Computed values

Crystal & Case & Functional & Remark & s-projected atomic spin population (PAW sphere) [electrons] & p-electron spin moment of the atom within its PAW sphere [electrons] & n$_{d}$↑ − n$_{d}$↓ in the atom's PAW sphere [electrons] \\
\hline
amorphous-phase InGaZnO$_{4}$ & In atom (neighbours O at 2.15, 2.17, 2.27 and 2.37 Å; nearest metal Zn at 2.95 Å; 2.23 Å from the defect) with the most spin in its sphere at an O vacancy holding one H (charge 0; as H on metal; the missing O was bonded to 2 In, 1 Ga and 1 Zn; nearest metals Ga at 2.1 Å, In at 2.2 Å, Zn at 2.3 Å, In at 2.3 Å and Zn at 3.3 Å) & r2SCAN meta-GGA & a learned potential made the glass; the structure isn't a minimum in HSE06; it may ionize in a larger cell; this form is never the stable one in HSE06 & 0.203 & 0.076 & -0.001 \\